Eu2TeBr2 (R-3m) by r2SCAN+rVV10 => field gradient Vzz (Eu) 3.03 ×10²¹ V/m², field gradient's asymmetry (Eu) 0.00, quadrupole coupling size (Eu) 66.2 MHz, highest NQR line (Eu) 19.9 MHz, field gradient Vzz (Te) 0.94 ×10²¹ V/m², field gradient's asymmetry (Te) 0.00
Hf$_2$MnZn (P4/mmm, #123) by r²SCAN => unscreened plasma energy of free electrons 3.80 eV, least unscreened plasma energy over polarisations 3.37 eV, lowest plasmon 15.78 eV, sunlight absorbed by an opaque piece 45 %, daylight through a 10 nm film 27 %, width of hyperbolic range 0.00 eV
CaAg$_6$F$_8$ (R$\bar{3}$, #148) by r²SCAN (remark: elastically unstable) => density 6.38 g/cm³
manganese dioxide (P6$_3$mc, #186) by r2SCAN+U+rVV10 => nearest neighbours (Mn–O) 1.90 Å